Calculated properties

Compound & Space group & System & Method & Remark & Result \\
\hline
the gas-phase reaction Al(CH3CH(CH3)O)(CH3)2 + Si(OH)(OSiH3)3 → Al(CH3CH(CH3)O)(CH3)(OH) + Si(CH3)(OSiH3)3 & - & second reactant: a molecular model of a lone silanol; surface modeled: silica & r2SCAN-D4//ωB97X-D3(BJ) & not checked against measurements & enthalpy barrier at 298 K with respect to the free reactants on the singlet potential energy surface 14.5 kJ mol⁻¹ \\
amorphous Ga-Zn oxide (Ga:Zn = 1:5) & - & O atom (bonded to 2 Ga and 1 Zn; to 1 Ga and 3 Zn without the defect; 1.91 Å from the defect) at an O vacancy holding two H (charge +2; as one H on metal and a hydroxyl; the missing O was bonded to 2 Ga and 1 Zn; nearest metals Ga at 1.4 Å, Zn at 1.9 Å, Ga at 2.3 Å, Zn at 3.6 Å and Zn at 3.6 Å) & DFT-r2SCAN & such values missed their lab check; a learned potential made the glass; includes a lasting rearrangement of the glass & oxygen-17 quadrupolar coupling C_Q 4.49 MHz; electric-field-gradient (EFG) asymmetry η 0.63 \\
reaction 2 RuCp2(g) + 9 SiH2Cl2(g) → Ru2Si3(s) + 4 CpH(g) + 6 SiHCl3(g) + 4 H2(g) & - & - & RPBE//rev-vdW-DF2 & this method missed its lab check, putting depositions too far uphill & electronic contribution to the reaction energy -3.00 eV; free energy change of the reaction at 200 °C, 1 bar of each gas -4.58 eV; free energy change of the reaction at 300 °C, 1 bar of each gas -4.91 eV; free energy change of the reaction at 400 °C, 1 bar of each gas -5.24 eV \\
α-Al2O3 & R-3c & Ge on Al's site next to a vacancy of Al, charge +1, spin 3/2, about C3 symmetry, nucleus: O with 4 Al at 1.86 to 2.04 Å, 2.28 Å from the atom with the most spin, mean of 3 alike & r2SCAN on HSE06 geometries & a state with opposed spins is lower; the ground state is unsure & C$_Q$(¹⁷O) 3.36 MHz; net spin within the atom's Voronoi cell 0.158 electrons \\
gaseous GaHF⁻ & - & singlet, anion of: fluorohydridogallium & ωB97X-D3(BJ) & - & harmonic normal-mode frequency no. 1 of 3 counted from the lowest 475 cm-1; harmonic normal-mode frequency no. 2 of 3 counted from the lowest 621 cm-1; harmonic normal-mode frequency no. 3 of 3 counted from the lowest 1307 cm-1 \\
hydroxylated m-ZrO$_2$(-111) with 4.5 bridging OH/nm² & - & reaction [C4H9S]* + Ru(tmm)(CO)3 → [C4H9S]Ru(tmm)(CO)2* + CO (Ru(tmm)(CO)3 = tricarbonyl(trimethylenemethane)ruthenium) at a full inhibitor layer of butanethiol (bound by BuSH + OH* → C4H9S* + H2O; 3.0 per nm²), less one molecule per cell,, 1.33 nm² supercell & HSE06-D3(BJ)//r2SCAN+rVV10 & not checked against measurements; an unconfirmed saddle & transition-state energy referenced to the reactants at infinite separation 0.68 eV; activation barrier relative to the adsorbed state 1.72 eV \\
O-deficient site (V_O) with 2 F added, close to the a-SiO$_2$/a-InGaZnO$_4$ interface & - & a-SiO$_2$ side of interface 1, d = 5.6 Å & DFT-HSE06 & one site in one model; the defect moves or rebonds away from this site; includes a wider rearrangement of the stack; not checked against measurements & E$_b$ (positive = bound) vs. 2 isolated interstitial F atoms 3.8 Å into a-SiO$_2$, E$_F$ at the VBM of a-InGaZnO$_4$ 1.43 eV \\
H-precovered GaN(000-1), reaction site excepted & - & reaction CH3* + H* → CH4(g) (recombinative desorption) at two neighbouring top atoms (N-CH3 and N-H), H on 3 of every 4 surface atoms, 1.05 nm² slab cell & RPBE//r2SCAN+rVV10 & r2SCAN+rVV10 missed its lab check on barriers; a higher saddle may lie on the way; a spin crossing wasn't calculated; its electronic state is in doubt; the saddle covers only part of the step & reverse reaction barrier relative to the adsorbed product state 0.46 eV \\